Simulation summary

| Crystal | Symmetry | Functional | Remark | Magnetic moment [μB/atom] |
|---|---|---|---|---|
| GeSiN2S | P-1 | r2SCAN+rVV10 | - | 0.00 |
| Li₂Cu₂MgZnCr₂O₈ | No. 10 | r2SCAN+U | the magnetic order is undecided | 0.00 |
| K₃SnTe₃ | No. 12 | r²SCAN | - | 0.00 |
| CsCuF₂ | No. 205 | r2SCAN+U | - | 0.00 |
| PbFe2TeO6 | Cmc21 | r2SCAN+U | - | 0.00 |
| Ti₂W₂C₃ | No. 166 | r²SCAN | - | 0.00 |
| TiNb₂O₄ | No. 1 | r2SCAN+U | - | 0.00 |
| YCo₂Cu₂Al | No. 65 | PBEsol | the magnetic order is undecided | 0.00 |
| ZrO₂(NO₂) | No. 59 | r2SCAN+rVV10 | - | 0.00 |
| 4Ha-niobium diselenide | - | r2SCAN+rVV10 | the magnetic order is undecided | 0.29 |
| AlCrGeSe₅ | No. 2 | r2SCAN+rVV10 | - | 0.00 |
| La₄Ni₂Ru | No. 122 | r²SCAN | - | 0.00 |
| CoMo₃Te₄ | No. 2 | r2SCAN+rVV10 | - | 0.00 |
| AgNbO₄ | No. 1 | r²SCAN | - | 0.00 |
| CrReO4 | P2/c | r2SCAN+U | - | 0.00 |
| YW₂O₆ | No. 12 | r2SCAN+U | - | 0.00 |